{"formula": "Ag2La2O2STe", "sg": "P4mm, tetragonal", "xc": "DFT (r2SCAN)", "highest LO frequency of the IR-active modes [cm-1]": 518}